{"formula": "InAg4Sn", "sg": "C2/m", "xc": "r2SCAN meta-GGA", "mean In-site bond distance (CN = 12) [Å]": 3.031}